Computed values

Ge(111):H (1 H per top Ge), etch step (*Ge)3GeH + H2O(g) + NH3(g) → (*Ge)3Ge(OH) + H2(g) + NH3(g) (H2O replacing H, with NH3 as the proton's relay), simulation box with 1.25 nm² in-plane area
functional: r2SCAN+rVV10
remark: its k-points omit Γ, so the gap may be too wide
lowest unoccupied level of the slab (after the step, with any gaseous product gone, relative to vacuum): -3.27 eV

gaseous Ni(CO), name: carbonylnickel
functional: ωB97M-V//ωB97X-D3(BJ)
Ni 3d share of the orbital emptied by vertical ionization: 73 %
Ni 4s share of the orbital emptied by vertical ionization: 23 %
root-mean-square radius of the orbital emptied by vertical ionization: 1.1 Å

the gas-phase dissociative ionization e⁻ + ZnCl(dmae) → Zn(dmae)⁺ + Cl + 2 e⁻, dmae: 2-dimethylaminoethoxo
functional: PBE0-D3(BJ)//ωB97X-D3(BJ)
remark: not checked against measurements
thermochemical threshold energy at 0 K: 11.25 eV

Ir (space group Fm-3m), interstitial N, most stable site, N next to 4 Ir, N taken from NH3 with release of H2
functional: RPBE on rescaled r2SCAN geometries
remark: the same calculation in r2SCAN missed its lab check on heats of solution
solution energy (without zero-point energy): 3.96 eV
solution energy (with zero-point energy from r2SCAN): 3.60 eV

β-ZrF4(-111), reaction Zr* + NH3(g) → Zr(NH3)* at a top Zr atom (originally bonded to 6 F), 1.80 nm² cell
functional: r2SCAN+rVV10
remark: not checked against measurements; a state may be metastable
reaction energy of the ligand's uptake: -1.26 eV

V_O in a-Ga-Zn-O (Ga:Zn = 1:2), structure 1, 156 atoms per cell
functional: DD-PBE0 + transition-state theory with r2SCAN prefactors
remark: a learned potential made the glass; not checked against measurements
activation energy of the defect's diffusivity (charge +2, 100 to 400 °C): 1.52 eV
log10 of the diffusivity's Arrhenius prefactor in cm²/s (charge +2, 100 to 400 °C): -1.1

Ru(0001)-(2×2) with 0.25 ML of O in hcp sites, Cl atom (in Cl2Ge; bonded to Ge, and to Ru of the surface) of reacted GeCl4 (split into Cl2Ge (on O and Ru) and 2 × Cl (on Ru)), surface concentration Γ = 0.99 nm⁻²
functional: RPBE ΔSCF on r2SCAN+rVV10 geometries
remark: not checked against measurements; other products may be lower
core-level Cl 2p3/2 binding-energy shift (relative to Cl bonded to Ge in gaseous GeCl4, after adding the adsorbate-free surface's work function): -3.16 eV

reaction Ir(acac)(CO)2* → Ir(acac)(CO)* + CO* on Si-terminated IrSi(011) (axes b < a < c) precovered with 6.4 Cl per nm², 1.57 nm² cell, acac: acetylacetonate
functional: optB88-vdW//rev-vdW-DF2
remark: the same calculation in rev-vdW-DF2 missed its lab check on clean surfaces' barriers; the surface itself rearranges; the layer rearranges into a higher form than its reference, and a lower one may exist
activation barrier from the adsorbed reactant: 0.24 eV
energy of the transition state relative to the gas-phase reactant: -1.08 eV
energy of the transition state less that on the clean surface, both relative to the gas: 1.23 eV

addition reaction MoO2Br2 + SiH4 → MoH(O)(SiH3O)Br2 in the gas phase
functional: ωB97X-D3(BJ)
reaction entropy at 298 K and 1 bar: -130.3 J/(mol K)
zero-point contribution to the reaction enthalpy: 9.2 kJ/mol

CO/SiO2 (single molecule on a pristine free-standing hexagonal bilayer)
functional: r2SCAN+rVV10
remark: r2SCAN+rVV10 missed its lab check on the few such cases measured
energy relative to the free gas (at the transition state for passing through): 0.64 eV
adsorption energy (in its physisorption well, negative if bound): -0.124 eV
energy relative to the free gas (in its well within the opening): -0.056 eV
barrier to pass through the sheet from its physisorption well: 0.76 eV
barrier from its well within the opening to the highest point of its way through: 0.69 eV

gas-phase dissociative electron attachment e⁻ + Nb(NtBu)H3 → Nb(NtBu)H2⁻ + H
functional: ωB97M-V//ωB97X-D3(BJ)
remark: not checked against measurements
thermochemical threshold energy at 0 K: 1.88 eV

anatase O2Ti (space group I41/amd, no. 141), complex formed by a N substitutional on O and a H interstitial defect (N_O–H_i), charge +1, spin 1/2, about Cs symmetry, nucleus: O with 3 Ti at 1.83 to 2.01 Å, 4.28 Å from the atom with the most spin
functional: hybrid DFT (HSE06)
remark: this charge is never the stable one
isotropic ¹⁷O hyperfine coupling a: -2.73 MHz
axial ¹⁷O hyperfine coupling b (A∥ = a + 2b): -3.01 MHz
quadrupole coupling eQVzz/h of ¹⁷O: 1.56 MHz
field-gradient asymmetry η: 0.64
net spin on the atom (in its Voronoi cell): 0.017 electrons
net p spin on the atom (in its PAW sphere): 0.015 electrons

aqueous cleavage of the Si-O bond of Si(OH)-O at a bridgehead of the cage Si(OSiH2O)3SiH (a cluster model of SiO2) by HF with H3O⁺, 3 additional explicit water molecules, 1 M preassociated etchant, alternative associative pathway, not the lowest path found
functional: PBE0-D3(BJ)/SMD//B3LYP-D4
remark: this method missed its lab check
Gibbs energy barrier at 25 °C (largest rise from the reactants or any minimum reached first): 82.9 kJ/mol

wz-Ga0.75Sc0.25N with a cation-site Gd concentration of 12.5%, zero stress, one Ga30Sc12Gd6N48 special quasirandom structure (SQS)
functional: DFT-LDA
remark: not checked against measurements
longitudinal sound speed along c at open circuit: 6.34 km/s

an antiparallel bilayer of PtSe2 on HfSe2 in AbC CbA stacking, sites lettered from the bottom, anions in capitals, strained to a common lattice
functional: HSE06-D3(BJ) on r2SCAN+rVV10 geometries
remark: not checked against measurements
electrostatic potential step (vacuum above minus below): 77.7 mV

(111) surface of silicon with one F atop every top-layer Si atom, etch step (*Si)3Si• + CF4(g) → (*Si)3SiF + CF3(g) (the dangling bond taking F from CF4), periodic surface cell, 1.15 nm² in area
functional: transition-state theory on RPBE//r2SCAN+rVV10
remark: r2SCAN+rVV10 missed its lab check on barriers; semilocal DFT tends to lower or remove radicals' barriers
log10 of the rate of crossing the barrier in s⁻¹ (from the gas at 1 Torr, per free site, 25 °C): -15.7
log10 of the rate of crossing the barrier in s⁻¹ (from the gas at 1 Torr, per free site, 250 °C): -7.4
log10 of the rate of crossing the barrier in s⁻¹ (from the gas at 1 Torr, per free site, 600 °C): -2.8

product complex of the gas-phase protolysis Ni(acac)2 + HCl → Ni(acac)Cl + Hacac, triplet; Hacac: acetylacetone (enol), acac: acetylacetonate
functional: ωB97X-D3(BJ)
remark: a ground state's spin is unsure
entropy at 298 K and 1 bar relative to the separated reactants: -134.3 J/(mol K)

tetragonal Al3Ru2 (space group I4/mmm, no. 139), Co substitutional on Ru (Co_Ru)
functional: RPBE
remark: not checked against measurements
formation energy relative to that of Co's most stable site (extreme Ru-rich limit, where a native defect costs no energy): 0.85 eV
formation energy relative to that of Co's most stable site (extreme Al-rich limit, where a native defect costs no energy): 0.00 eV
formation energy relative to that of Co's most stable site (chemical potentials midway between their two extremes): 0.00 eV

one Ne atom on free-standing graphene with a ten-atom hole (two fused rings) whose 8 rim atoms each carry one H, at the transition state for passing through
functional: r2SCAN+rVV10
harmonic wavenumber of the guest with the sheet held still (highest mode): 117 cm-1

isolated Li⁰–Hf⁰ atom pair, lowest state found, positive when the dipole vector (− to +) points toward Hf
functional: scalar-relativistic r2SCAN
dipole moment (0.125 Å apart): 0.28 D
dipole moment (0.15 Å apart): 0.22 D
dipole moment (0.2 Å apart): 0.16 D
dipole moment (0.25 Å apart): 0.20 D
dipole moment (0.3 Å apart): 0.27 D
dipole moment (0.35 Å apart): 0.77 D

cubic AlNi3 (space group Pm-3m, no. 221), C interstitial defect (C_i), ground-state site, C–Ni coordination number 6, carbon uptake from CH4 with H2 evolution
functional: RPBE on rescaled r2SCAN geometries
remark: not checked against measurements; run without spin, though r2SCAN would give the crystal moments
solution energy (without zero-point energy): 1.06 eV
solution energy (with zero-point energy from r2SCAN): 0.54 eV

amorphous HfO2 with 6.7 OH per nm², reaction Ru(tmm)(CO)3 → Ru(tmm)(CO)2* + CO (Ru(tmm)(CO)3 = tricarbonyl(trimethylenemethane)ruthenium) at a full inhibitor layer of bis(dimethylamino)dimethylsilane (bound by SiMe2(NMe2)2 + H* → SiC4H12N* + C2H7N; 1.7 per nm²), less one molecule per cell,, 1.19 nm² cell
functional: r2SCAN+rVV10
remark: not checked against measurements; one patch of a glass that a learned potential made
reaction energy (from the separated reactants to the adsorbed products): -0.08 eV
reaction energy (from the separated reactants to the separated products): 0.44 eV

an adatom of Au on free-standing monolayer SnS (puckered)
functional: rev-vdW-DF2
most stable charge with Fermi level in mid gap: -1 e

BN adsorbed on Al-terminated Al3Ta(110)
functional: RPBE//rev-vdW-DF2
remark: the same calculation in rev-vdW-DF2 missed its lab check
formation energy (against BH3(g), NH3(g) and H2(g)): -0.39 eV